{"formula": "bixbyite (Ia-3) Y₂O₃ with a hydroxylated (111) face carrying bridging OH at an areal density of 3.1 nm⁻²", "case": "surface Y atom (bonded to 5 O; 1.4 Å below the adsorbate-free surface's top heavy atom) beside the adsorbed product of the step O-H* + HfCl4 → O-HfCl3* + HCl, θ = 0.52 nm⁻²", "xc": "r2SCAN+rVV10", "remark": "the product may have lower forms", "shortest Y–O bond length [angstrom]": 2.17, "longest Y–O bond [angstrom]": 2.30}